At the PBEsol level, the Sc_W defect in wolframite-type NiWO4 (1 in 4) (remark: not the ground state) shows a substitution energy E_sub of -0.4 eV.

According to r2SCAN+D3(BJ), Ge substituting for Sb in SbSeCl (space group R-3m) (1 in 8) (remark: doubtful: the moment doesn't fit the electron count, so bands are partly filled on this k-mesh) has a total magnetic moment per cell of 0.852 μB and a max. atomic spin moment ms of 0.172 μB.

At the r2SCAN-L level, VMoPd (space group P4/nmm) shows a density of states within about 0.4 eV of the Fermi energy of 1.000 states/eV per atom.

According to r2SCAN+rVV10, the Ru3Ir2Ni(11-20) surface (space group P3m1) (5.4 Å film) has a work function of 4.8 eV.

At the optPBE-vdW level, Pt substituting for Ru in TaRuCu (space group I4mm) (1 in 9) (remark: doubtful: it includes the strain energy of another functional's geometry) shows a substitution energy E_sub of -0.4 eV.

According to r2SCAN, the RbTlS(110) surface (space group C2/m) (12.6 Å film) (remark: doubtful: it includes the strain energy of another functional's geometry) has a specific surface energy of 0.2 J/m².

At the r2SCAN+D3(BJ) level, Ta2CSeTe (space group P3m1) shows a cell length a of 3.363 Å and a cell length c of 9.331 Å.

According to PBEsol, the (100) surface of CaZrIr2Al (space group I-4m2) (4.2 Å film) (remark: doubtful) has a density of states within about 0.2 eV of the Fermi energy of 0.718 states/eV per atom.